## B3 aluminum phosphide, +1.2% shear strain between [110] and [001]
DFT (PBE) results
theoretical band-gap energy: 1.6 eV
measured: unstrained AlP (F-43m): band gap = 2.45 eV (300 K, indirect)